Calculations on monoclinic InSn2Se2Br (space group P2_1/m) with r2SCAN+rVV10 yield a net magnetic moment μ of 0.00 μ_B/atom.
Calculations on the (10-1) surface of SrLa2TaS6Cl (space group P21) with r2SCAN meta-GGA yield a γ_surf of 0.34 J/m².